Simulation summary

- monoclinic HfO<sub>2</sub>, space group P21/c, doped with holmium (6.25% of cation sites) and containing 1.56% compensating oxygen vacancies, zero pressure, one Hf<sub>30</sub>Ho<sub>2</sub>O<sub>63</sub> SQS: HSE06 on r2SCAN+rVV10 geometries (remark: not checked against measurements) energy relative to the polar Pca21 phase -62.3 meV per formula unit
- tetragonal (P42/nmc) HfO2 with La on 12.5% of the cation sites and compensating vacancies on 3.12% of the O sites, with the dopants filling adjacent cation planes in turn, normal to the polar phase's c axis, stress-free, Hf28La4O62 cell: r2SCAN+rVV10 (remark: this method missed its lab check; the polar phase is strongly distorted; the tetragonal cell is distorted, and is tetragonal only on average) energy relative to the polar Pca21 phase -25.5 meV per formula unit
- tetragonal P42/nmc Hf<sub>0.5</sub>Zr<sub>0.5</sub>O<sub>2</sub> co-doped with Al on 6.25% of cation sites and F on 3.12% of anion sites, zero pressure, one Hf<sub>15</sub>Zr<sub>15</sub>Al<sub>2</sub>O<sub>62</sub>F<sub>2</sub> SQS: DFT (PBEsol) (remark: the same calculation in r2SCAN+rVV10 missed its lab check) energy relative to the polar Pca21 phase 22.4 meV per formula unit
- non-polar orthorhombic (Pbcn) HfO2 with La on 6.25% of the cation sites and compensating vacancies on 1.56% of the O sites, with the dopants filling adjacent cation planes in turn, normal to the polar phase's b axis, no applied stress or strain, modeled with a Hf<sub>30</sub>La<sub>2</sub>O<sub>63</sub> cell: DFT (r2SCAN) (remark: not checked against measurements) energy relative to the polar Pca21 phase 30.0 meV per formula unit
- Hf<sub>0.5</sub>Zr<sub>0.5</sub>O<sub>2</sub> + 6.25 at.% Ge + 6.25 at.% Ti (cation basis), orthorhombic Pbca, antipolar, zero pressure, one Hf<sub>14</sub>Zr<sub>14</sub>Ge<sub>2</sub>Ti<sub>2</sub>O<sub>64</sub> SQS: HSE06 on r2SCAN+rVV10 geometries (remark: not checked against measurements) energy relative to the polar Pca21 phase 34.3 meV per formula unit
- HfO<sub>2</sub>:Gd,F (P21/c monoclinic) with 12.5% cation-site Gd and 6.25% anion-site F, zero pressure, one Hf<sub>28</sub>Gd<sub>4</sub>O<sub>60</sub>F<sub>4</sub> SQS: HSE06 on r2SCAN+rVV10 geometries (remark: not checked against measurements) energy relative to the polar Pca21 phase -57.0 meV per formula unit
- antipolar o-HfO<sub>2</sub> (Pbca) with 12.5% Pr cation substitution compensated by 3.12% vacancies on the O sublattice, zero pressure, one Hf<sub>28</sub>Pr<sub>4</sub>O<sub>62</sub> SQS: HSE06 on r2SCAN+rVV10 geometries (remark: not checked against measurements; the polar phase is strongly distorted) energy relative to the polar Pca21 phase 1.0 meV per formula unit
- tetragonal (P42/nmc) HfO<sub>2</sub> co-doped with 6.25 at.% Al and 3.12 at.% Mo (cation basis), zero pressure, one Hf<sub>29</sub>Al<sub>2</sub>MoO<sub>64</sub> SQS: DFT (PBEsol) (remark: the same calculation in r2SCAN+rVV10 missed its lab check; the tetragonal cell is distorted, and is tetragonal only on average) energy relative to the polar Pca21 phase 17.2 meV per formula unit